First-principles data

Ca2PdAgP2 (No. 187)
functional: HSE06 hybrid DFT
density of states within about 0.2 eV of the Fermi level: 0.157 states/eV per atom